DFT results

At the DFT (r2SCAN) level, intermetallic MgTaRu2 (space group P4/mmm) shows a formation energy of -0.4 eV per atom.
According to DFT (PBEsol), intermetallic W2RuNi (space group P4/mmm) has a formation energy of 0.0 eV per atom.